Q: What does GGA-PBEsol give for Cu₃Ag₃Sn₂ (Pmm2, #25) ((001)-plane biaxial strain: +2%, cell clamped out of plane)?
A: The calculated band gap is 0.0 eV.

Q: What does HSE06 hybrid DFT give for Be₂PI (P3m1, #156)?
A: The calculated band gap is 2.3 eV.

Task: estimate the HSE06 hybrid DFT result for a 2D sheet of GeCrTe₃ (biaxially strained in plane by +1.2%).
Answer: calculated band gap 1.1 eV

Q: What does revPBE give for Zr₂Ti₃N₅ (R3̄m, #166)?
A: The calculated band gap is 0.0 eV.